* Cs₂AsPS₆ [Imm2]: r2SCAN meta-GGA shear modulus (Hill average) 4.92 GPa, Young's modulus (Hill average) 12.51 GPa, energy of mixing from CsPS3 and CsAsS3 in the Immm structure 1.215 meV/atom, Poisson's ratio (Hill average) 0.272, longitudinal speed of sound in a polycrystal 2.317 km/s, transverse speed of sound in a polycrystal 1.296 km/s
* Ba₂MnCrP₄O₁₄ [P1]: HSE06 hybrid DFT density 4.094 g/cm³, mean distance to the nearest neighbour 1.675 Å, lattice constant a 5.406 Å, lattice constant b 7.413 Å, lattice constant c 7.605 Å, mean distance from Cr to its 4 nearest neighbours 2.061 Å
* Au₆CuSn₁₂ [R3̄], (101̄1) face, film thickness 7.7 Å: r²SCAN+rVV10 density of states within about 0.2 eV of the Fermi level 0.389 states/eV per atom
* Sc₃Ru₂Ni [P4/mmm]: MACE-MPA-0 (machine-learned potential) volume 16.4 Å³/atom